formula  case  functional  remark  stable charge with the Fermi level at the VBM of β-Ga2O3 [e]  stable charge with the Fermi level at the CBM of β-Ga2O3 [e]
oxygen vacancy near the a-Al2O3/β-Ga2O3(-201) interface  1.1 Å into the β-Ga2O3 from interface 1  HISS  one site in one model; shallow levels aren't counted  2  0.00